We ran r²SCAN on Ti6GaSb2 (P-62m) and found that its wavelength at the reflectance minimum is 540 nm and its R at the reflectance dip is 44 %.

We ran r²SCAN on Mg4RhPdSi2 (P-6m2) and found that its wavelength at the reflectance minimum is 740 nm and its R at the reflectance dip is 47 %.

We ran r²SCAN on hexagonal AlBCaNi₃ (#191) and found that its wavelength at the reflectance minimum is 400 nm and its R at the reflectance dip is 35 %.

When orthorhombic Al₂PdYb (#63) is calculated with r²SCAN, the wavelength at the reflectance minimum is 440 nm and the R at the reflectance dip is 49 %.

We ran r2SCAN+rVV10 on tetragonal ordered Ta₁.₅Nb₀.₅Se (#99) and found that its wavelength at the reflectance minimum is 430 nm and its R at the reflectance dip is 40 %.

When monoclinic C₂CsO₆Pb (#15) is calculated with r²SCAN, the wavelength at the reflectance minimum is 690 nm and the R at the reflectance dip is 5 %.

We ran r2SCAN+rVV10 on monoclinic AsTe₆Ti₂ (#12) and found that its wavelength at the reflectance minimum is 600 nm and its R at the reflectance dip is 37 %.

When rhombohedral Ag₂Ca₄Ge (#166) is calculated with r²SCAN, the wavelength at the reflectance minimum is 690 nm and the R at the reflectance dip is 58 %.

When tetragonal Ga₃InPt₄Y₂ (#115) is calculated with r²SCAN, the wavelength at the reflectance minimum is 400 nm and the R at the reflectance dip is 36 %.

When tetragonal ordered Hf₀.₅Zr₀.₅Ru (#123) is calculated with r²SCAN, the wavelength at the reflectance minimum is 450 nm and the R at the reflectance dip is 47 %.

We ran r²SCAN on orthorhombic IrRu₅Zr₆ (#71) and found that its wavelength at the reflectance minimum is 480 nm and its R at the reflectance dip is 46 %.

When Li(O2)4 (R-3m) is calculated with r²SCAN, the wavelength at the reflectance minimum is 640 nm and the R at the reflectance dip is 3 %.

When NiAs-type chromium(II) selenide is calculated with r²SCAN, the wavelength at the reflectance minimum is 500 nm and the R at the reflectance dip is 15 %.

We ran r²SCAN on tetragonal AgCu₄La₅ (#123) and found that its wavelength at the reflectance minimum is 560 nm and its R at the reflectance dip is 48 %.

When tetragonal Ag₄Al₂La (#139) is calculated with r²SCAN, the wavelength at the reflectance minimum is 720 nm and the R at the reflectance dip is 54 %.

We ran r²SCAN on orthorhombic Mn₄NbV₃ (#47) and found that its wavelength at the reflectance minimum is 530 nm and its R at the reflectance dip is 47 %.

We ran r²SCAN on tetragonal LaMg₉Zn₂ (#141) and found that its wavelength at the reflectance minimum is 450 nm and its R at the reflectance dip is 68 %.

We ran r2SCAN+rVV10 on cubic PoY (#225) and found that its wavelength at the reflectance minimum is 520 nm and its R at the reflectance dip is 12 %.

We ran r2SCAN+rVV10 on tetragonal AgLa₂Sb₄ (#115) and found that its wavelength at the reflectance minimum is 570 nm and its R at the reflectance dip is 35 %.

When Lu5Pt3 (P63/mcm) is calculated with r²SCAN, the wavelength at the reflectance minimum is 480 nm and the R at the reflectance dip is 48 %.

When monoclinic Ag₄Ba₃In₄ (#12) is calculated with r²SCAN, the wavelength at the reflectance minimum is 430 nm and the R at the reflectance dip is 37 %.

When Sr3Pt4Al4 (I-43m) is calculated with r²SCAN, the wavelength at the reflectance minimum is 440 nm and the R at the reflectance dip is 42 %.

When tetragonal CaGe₂IrRh (#119) is calculated with r²SCAN, the wavelength at the reflectance minimum is 440 nm and the R at the reflectance dip is 38 %.

When Ta5NbPt2 (P-4m2) is calculated with r²SCAN, the wavelength at the reflectance minimum is 570 nm and the R at the reflectance dip is 61 %.